DFT results

Task: estimate the PBEsol+DMFT result for a neutral Cu vacancy in Hf2FeCu [Fm-3m] (32-atom cell).
Answer: largest long-lived d-shell local moment in the paramagnetic state 0.534 μB and largest equal-time local magnetic moment of any d shell 1.791 μB

Q: What does PBEsol+DMFT give for CsScMnBr6 [P312]?
A: The largest long-lived d-shell local moment in the paramagnetic state is 4.874 μB and the largest equal-time local magnetic moment of any d shell is 4.887 μB.

Q: What does PBEsol+DMFT give for a neutral P vacancy (9-fold site) in NbCoP [P31m] (27-atom cell)?
A: The largest long-lived d-shell local moment in the paramagnetic state is 0.188 μB and the largest equal-time local magnetic moment of any d shell is 1.726 μB.

Q: What does PBEsol+DMFT give for a substitutional silicon impurity at the selenium site (Si_Se) in 1T-VSe₂ (1-in-18 replacement)?
A: The largest long-lived d-shell local moment in the paramagnetic state is 0.784 μB and the largest equal-time local magnetic moment of any d shell is 1.996 μB.

Task: estimate the PBEsol+DMFT result for Cu1 Ga2 Ir4 Ni1 [P4/mmm].
Answer: largest long-lived d-shell local moment in the paramagnetic state 0.364 μB and largest equal-time local magnetic moment of any d shell 1.081 μB

Task: estimate the PBEsol+DMFT result for Ba3 Cr1 Nb2 O9 [P-3m1].
Answer: largest long-lived d-shell local moment in the paramagnetic state 2.792 μB and largest equal-time local magnetic moment of any d shell 2.957 μB

Task: estimate the PBEsol+DMFT result for W4Mn [I4/m].
Answer: largest long-lived d-shell local moment in the paramagnetic state 1.324 μB, largest equal-time local magnetic moment of any d shell 2.338 μB and ratio of the quasiparticle effective mass to the band mass 1.928

Q: What does PBEsol+DMFT give for the (010) surface of CoNi5 [Cmmm] (10.4 Å film)?
A: The largest long-lived d-shell local moment in the paramagnetic state is 1.328 μB, the largest equal-time local magnetic moment of any d shell is 1.758 μB and the ratio of the quasiparticle effective mass to the band mass is 3.152.

Q: What does PBEsol+DMFT give for Ni1 Sn4 (100) [P4/nbm] (6.3 Å thick film)?
A: The largest long-lived d-shell local moment in the paramagnetic state is 0.038 μB, the largest equal-time local magnetic moment of any d shell is 0.949 μB and the ratio of the quasiparticle effective mass to the band mass is 1.072.

Q: What does PBEsol+DMFT give for Fe1 Nb1 O6 Sr2 [Fm-3m] (remark: not the ground state)?
A: The largest long-lived d-shell local moment in the paramagnetic state is 4.663 μB and the largest equal-time local magnetic moment of any d shell is 4.695 μB.

Q: What does PBEsol+DMFT give for Cr1 Hf1 N1 [P4/nmm]?
A: The largest long-lived d-shell local moment in the paramagnetic state is 0.352 μB and the largest equal-time local magnetic moment of any d shell is 2.015 μB.

Q: What does PBEsol+DMFT give for the neutral barium self-interstitial (Baᵢ) in Ba1 F6 In1 V1 [P3m1] (27-site supercell) (remark: doubtful: the run may have ended in a false, metastable or unconverged electronic or spin state)?
A: The largest long-lived d-shell local moment in the paramagnetic state is 2.951 μB and the largest equal-time local magnetic moment of any d shell is 3.003 μB.